Simulation summary

Within r²SCAN, an H atom (neighbours Ga at 1.65 Å (which has 4 O), Zn at 1.79 Å (4 O); nearest O at 2.35 and 2.36 Å) at an O vacancy with one H 3.3 Å away (charge -1; as H on metal; the missing O was bonded to 2 Ga and 1 Zn; the metals nearest to the vacant site are In at 1.5 Å, Ga at 1.8 Å, Zn at 2.1 Å, In at 3.2 Å and Ga at 3.3 Å) in amorphous 1:2:1 indium-gallium-zinc oxide (remark: such values missed their lab check, which had only other elements; a learned potential made the glass; metals trap two of the electrons, and in HSE06 such forms are almost never as stable as charge +1) is found to have an electric quadrupole coupling constant C_Q of the ²H nucleus of 0.066 MHz and an asymmetry ηQ of the quadrupole coupling tensor of 0.18.